Within r2SCAN, PrPtSn (Pnma) is found to have an elastic constant (C44) of 56.5 GPa, an elastic constant (C55) of 42.8 GPa and an elastic constant (C66) of 42.3 GPa. Within r2SCAN, Li2CaCeF8 (I-4) is found to have an elastic constant (C11) of 108 GPa, an elastic constant (C12) of 50.7 GPa, an elastic constant (C13) of 53.5 GPa, an elastic constant (C33) of 139 GPa, an elastic constant (C44) of 32.2 GPa and an elastic constant (C66) of 19.2 GPa. Pd6GeAs2 (P-62m) was studied in r2SCAN, where its elastic constant (C11) equals 208 GPa, its elastic constant (C12) equals 156 GPa, its elastic constant (C13) equals 143 GPa, its elastic constant (C33) equals 165 GPa and its elastic constant (C44) equals 50.6 GPa. CaSb2O4 (C2/m) was studied in r2SCAN+rVV10, where its elastic constant (C11) equals 49.8 GPa, its elastic constant (C12) equals 12.5 GPa, its elastic constant (C13) equals 8.2 GPa, its elastic constant (C22) equals 155 GPa, its elastic constant (C23) equals 25.6 GPa and its elastic constant (C33) equals 50.9 GPa. dibarium trisilicate (P2_1) was studied in r2SCAN, where its elastic constant (C46) equals -0.5 GPa. Within r2SCAN+rVV10, Rb6AlSb3 (P2_1/m) is found to have an elastic constant (C46) of -1.6 GPa. BaAuTe2 (I-42d) was studied in r2SCAN+rVV10, where its elastic constant (C11) equals 64.8 GPa, its elastic constant (C12) equals 54.1 GPa, its elastic constant (C13) equals 25.1 GPa, its elastic constant (C33) equals 52.5 GPa, its elastic constant (C44) equals 2.1 GPa and its elastic constant (C66) equals 31.4 GPa. Within r2SCAN, AgMoO3F (P2_1/m) is found to have an elastic constant (C44) of 5.3 GPa, an elastic constant (C55) of 2.7 GPa, an elastic constant (C66) of 31.8 GPa, an elastic constant (C15) of -1.3 GPa, an elastic constant (C25) of -0.1 GPa and an elastic constant (C35) of 2.9 GPa. Sc2NiPtSb2 (Pm) was studied in r2SCAN, where its elastic constant (C44) equals 64.1 GPa, its elastic constant (C55) equals 63.9 GPa, its elastic constant (C66) equals 65.1 GPa, its elastic constant (C15) equals -3.8 GPa, its elastic constant (C25) equals 5.3 GPa and its elastic constant (C35) equals 0.7 GPa. Within r2SCAN, Y5AgS8 (I-4) is found to have an elastic constant (C11) of 118 GPa, an elastic constant (C12) of 22.5 GPa, an elastic constant (C13) of 45.5 GPa, an elastic constant (C33) of 152 GPa, an elastic constant (C44) of 33.0 GPa and an elastic constant (C66) of 10.8 GPa. Within r2SCAN+U, CoMnSeO6 (C2/c) is found to have an elastic constant (C46) of -19.3 GPa. Within r2SCAN, rhodium(III) fluoride (Pnma) is found to have an elastic constant (C11) of 119 GPa, an elastic constant (C12) of 10.8 GPa, an elastic constant (C13) of 73.6 GPa, an elastic constant (C22) of 204 GPa, an elastic constant (C23) of 7.4 GPa and an elastic constant (C33) of 95.9 GPa.